Calculated properties

BaGeTeO6 [P312]
functional: r²SCAN+rVV10
formation energy: -2.02 eV per atom

NdCoAl2 [Cmcm]
functional: DFT-r2SCAN
formation energy: -0.43 eV per atom

AcHfN2 [R-3m]
functional: DFT-r2SCAN
formation energy: -1.56 eV per atom

BaNH (barium imide) [Ibam]
functional: r²SCAN+rVV10
formation energy: -0.77 eV per atom
measured: BaNH (Fm-3m): formation enthalpy -225 kJ/mol (298 K)

CoP2 (cobalt diphosphide) [Pnnm]
functional: DFT-r2SCAN
formation energy: -0.48 eV per atom

SrHg2F6 [Immm]
functional: DFT-r2SCAN
formation energy: -2.48 eV per atom

Ba3Tb8CdPd4O20 [P4/n]
functional: DFT-r2SCAN
formation energy: -2.83 eV per atom

MgCoGa2 [Pnma]
functional: DFT-r2SCAN
formation energy: -0.22 eV per atom

BaMgSiO4 [P63]
functional: DFT-r2SCAN
formation energy: -3.16 eV per atom

Sr2CuNiN2 [P21/m]
functional: DFT-r2SCAN
formation energy: -0.56 eV per atom

BiO2 (bismuth dioxide) [P-3m1]
functional: DFT-PBE
formation energy: -0.74 eV per atom

Li2TlCl3 [Immm]
functional: r²SCAN+rVV10
formation energy: -1.80 eV per atom